Simulation summary

r²SCAN run on GaAlS3 [#9] finished: elastic constant (C11) = 57.9 GPa, elastic constant (C12) = 18.6 GPa, elastic constant (C13) = 17.5 GPa, elastic constant (C22) = 61.1 GPa, elastic constant (C23) = 23.0 GPa, elastic constant (C33) = 109 GPa
r2SCAN+U run on YbCrTeO6 [P-31c] finished: formation energy = -2.3 eV/atom
r²SCAN run on Eu2BN2Br [#166] finished: mean on site force constant (Eu) = 99 N/m, mean on site force constant (B) = 545 N/m, mean on site force constant (N) = 330 N/m, mean on site force constant (Br) = 43 N/m
HSE run on C5H8ClN3 [C2/m] finished: electronic permittivity = 2.89, refractive index = 1.70, birefringence = 0.321, reflectance below the gap = 0.067, electronic polarisability = 14.7 Å³ per formula unit
HSE06 + SOC run on BaAuScSe3 [#11] finished: undoped Seebeck coefficient with scattering by density of states (600 K) = -41 μV/K, undoped Seebeck coefficient with scattering by density of states (900 K) = -148 μV/K
r2SCAN+rVV10 and r2SCAN run on Al2Se3 [Cc] finished: largest shear thickness coupling k2 = 1.0 %, largest clamped film e31f = 0.16 C/m², largest harvesting figure = 0.37 GPa
r²SCAN run on yttrium dodecaboride [#225] finished: rms displacement along one axis at 298 K (Y) = 0.054 Å, rms displacement along one axis at 298 K (B) = 0.063 Å
r²SCAN run on yttrium hexacyanocobaltate(III) [#194] (remark: without LO-TO splitting) finished: highest zone-center phonon frequency = 2265 cm-1
r2SCAN+U run on FeSnSbO6 [#102], at 300 K finished: lattice thermal conductivity within one 100 nm grain (a) = 12 W/(m K), lattice thermal conductivity within one 100 nm grain (b) = 12 W/(m K), lattice thermal conductivity within one 100 nm grain (c) = 13 W/(m K)
r2SCAN+rVV10 run on Zn3In2Se6 [#146], at 300 K finished: cubic forces at classical thermal displacements percent of harmonic = 20, four phonon percent of heat carrying phonons scattering = 9, tunnelling percent of conductivity = 2
r2SCAN+rVV10 run on ZnInGaTeSe3 [P1], at 600 K finished: lattice thermal conductivity (a) = 2.3 W/(m K), lattice thermal conductivity (b) = 2.4 W/(m K), lattice thermal conductivity (c) = 3.0 W/(m K)
r2SCAN + SOC run on Ca2AgScTe4 [#10] (remark: The undoped crystal's own electrons and holes change the coefficient by 10 μV/K or more up to 10¹⁹ per cm³ at 600 K and up to 10²⁰ at 900 K, and the second set's often at heavier doping and lower temperature too. Those values, of which some even have their sign reversed, hang on the gap, and on giving electrons and holes the same relaxation time. r2SCAN usually makes a gap too narrow. HSE06 gives these bands a gap of 0.77 eV) finished: undoped conductivity over relaxation time (third, 300 K) = 0.00081 ×10¹⁸ per Ω m s, undoped conductivity over relaxation time (third, 600 K) = 0.047 ×10¹⁸ per Ω m s, undoped conductivity over relaxation time (third, 900 K) = 0.22 ×10¹⁸ per Ω m s